{"formula": "CsNiWBr6", "sg": "F-43m", "xc": "r2SCAN+rVV10", "remark": "the magnetic order is undecided", "maximum magnetic moment on an individual atom [Bohr magnetons]": 1.76, "saturation magnetization [T]": 0.00, "lowest energy among non-FM spin configurations, referenced to FM [meV per magnetic atom]": 0.0}
{"formula": "Sr2Cd2P2Te", "sg": "R-3m", "xc": "r2SCAN+rVV10", "calculated E_gap [eV]": 1.15}
{"formula": "UBN", "sg": "No. 63", "case": "spin polarisation off", "xc": "r2SCAN", "D_calc [g/cm^3]": 12.78, "cohesive energy Ec [eV/atom]": 6.61, "DOS at EF [per eV per atom]": 0.963, "observed": "UBN (orthorhombic, Cmcm): density = 12.39 g/cm³ (X-ray density from lattice parameters, X-ray diffraction)"}
{"formula": "Bi2O2(SeO3)", "sg": "No. 9", "case": "gap: HSE06, wavelength: 589, thickness: 500", "xc": "r2SCAN+rVV10", "calculated Kane parameter Ep for the transition across the lowest direct bandgap [eV]": 0.54}
{"formula": "KIF5(HF2)", "sg": "No. 38", "xc": "HSE06", "calculated minimum direct band gap [eV]": 6.32}
{"formula": "LiAgCl2", "sg": "No. 186", "xc": "HSE06", "calculated E_gap [eV]": 4.24}
{"formula": "CaCu2S2", "sg": "P-3m1", "xc": "DD-r2SCANH with spin-orbit coupling", "calculated E_gap [eV]": 2.59}
{"formula": "Mn5Se2S3", "sg": "No. 166", "xc": "r2SCAN+rVV10", "D_calc [g/cm^3]": 4.89, "decomposition energy (negative if stable) [meV per atom]": 15, "cohesive energy Ec [eV/atom]": 4.21}
{"formula": "Ca2MnOsO6", "sg": "P21/c", "xc": "r2SCAN", "maximum magnetic moment on an individual atom [Bohr magnetons]": 3.07, "saturation magnetization [T]": 0.10, "unsigned degree of spin polarisation at EF [%]": 99, "lowest energy among non-FM spin configurations, referenced to FM [meV per magnetic atom]": -63}
{"formula": "Rb3P7", "sg": "P41", "xc": "HSE06", "V/N [Å³/atom]": 32.2}
{"formula": "FeNbBr6", "sg": "C2", "xc": "PBE+U", "remark": "the magnetic order is undecided", "maximum magnetic moment on an individual atom [Bohr magnetons]": 3.54, "saturation magnetization [T]": 0.12, "lowest energy among non-FM spin configurations, referenced to FM [meV per magnetic atom]": -6}
{"formula": "Tl2PbZrSe4", "sg": "No. 15", "xc": "r2SCAN+rVV10", "calculated E_gap [eV]": 0.86}
{"formula": "RaBaCoF6", "sg": "I4mm", "xc": "mBJ", "calculated difference between the lowest direct gap and the fundamental band gap in mBJ [eV]": 0.00}
{"formula": "PtSi2O6", "sg": "No. 12", "xc": "r2SCAN+rVV10", "net spin moment [μB per atom]": 0.00}
{"formula": "Na4CoO4", "sg": "No. 114", "xc": "r2SCANh", "maximum magnetic moment on an individual atom [Bohr magnetons]": 3.05, "saturation magnetization [T]": 0.51, "lowest energy among non-FM spin configurations, referenced to FM [meV per magnetic atom]": 2}
{"formula": "SrMn2O4", "sg": "No. 2", "xc": "r2SCAN+U+rVV10", "heat of formation [eV/atom]": -2.40}
{"formula": "MoFeAl4", "sg": "No. 181", "xc": "r2SCAN", "maximum magnetic moment on an individual atom [Bohr magnetons]": 2.34, "saturation magnetization [T]": 0.27, "unsigned degree of spin polarisation at EF [%]": 79, "lowest energy among non-FM spin configurations, referenced to FM [meV per magnetic atom]": 59}
{"formula": "U2VO7(PO4)", "sg": "I-4m2", "xc": "PBEsol", "heat of formation [eV/atom]": -2.68}
{"formula": "KHSiO3", "sg": "No. 64", "xc": "r2SCAN+rVV10", "net spin moment [μB per atom]": 0.00}
{"formula": "dinickel silicide", "sg": "No. 189", "xc": "PBE", "modulus of elasticity in shear [GPa]": 68.4, "Young's modulus [GPa]": 184, "observed": "Ni2Si (Pnma): Young's modulus = 160.88 GPa"}
{"formula": "ferrous oxide", "sg": "No. 11", "xc": "r2SCAN+U", "D_calc [g/cm^3]": 5.06, "decomposition energy (negative if stable) [meV per atom]": 47, "observed": "FeO (wüstite, NaCl type, Fm-3m): density = 5.7 g/cm³ (iron-deficient Fe1-xO)"}
{"formula": "Cu5Fe3S6Cl2", "sg": "No. 186", "xc": "r2SCAN", "heat of formation [eV/atom]": -0.56}
{"formula": "AgVCl6", "sg": "No. 148", "xc": "HSE06", "calculated minimum direct band gap [eV]": 1.28}
{"formula": "SbAsS3", "sg": "No. 14", "xc": "r2SCAN+rVV10", "D_calc [g/cm^3]": 3.91, "decomposition energy (negative if stable) [meV per atom]": 18, "cohesive energy Ec [eV/atom]": 3.25, "observed": "density = 4.02 g/cm³ (getchellite, from X-ray cell)"}